First-principles data

La6BiSe5 [C2/m] / r²SCAN+rVV10 / bare intraband plasma frequency ħω_p 3.51 eV / smallest principal Drude plasma energy ħω_p 3.30 eV / position of the lowest plasmon resonance 11.27 eV / total solar absorptance of an opaque surface 53 % / visible light transmission (VLT) through a 10 nm film 64 % / bandwidth of hyperbolic dispersion 0.00 eV
tetragonal InTcPu2 [#123] / r2SCAN / lightness (L*) 83 / redness (a*) -1 / b* 5 / C* 5